Computed values

PBEsol on HSE06 geometries gives B on the Ga site neighboring a F interstitial (B_Ga–F_i) in wurtzite gallium(III) nitride (P6_3mc) (charge 0, spin 1/2, about Cs symmetry, nucleus: Ga with 4 N at 1.90 to 1.94 Å, 1.9 Å from the atom with the most spin, mean of 2 alike) a ⁶⁹Ga nuclear quadrupole coupling eQV_zz/h of -20.6 MHz and an integrated spin magnetization in the atom's Voronoi volume of -0.002 electrons.
HSE06 predicts that Li on the Ga site neighboring Zr on the Ga site (Li_Ga–Zr_Ga) in β-gallia (charge +1, spin 1, on the Ga site with 4 O at a mean 1.84 Å and the Ga site with 6 O at a mean 2.00 Å, about C1 symmetry, nucleus: Ga with 4 O at 1.81 to 1.89 Å, 3.54 Å from the atom with the most spin) (remark: the sign means little, as η is near 1) has a ⁶⁹Ga nuclear quadrupole coupling eQV_zz/h of -23.4 MHz and an EFG asymmetry parameter η of 0.95.